## D019 Mg3Sn
GGA-PBEsol results
atomic volume: 22.1 Å3/atom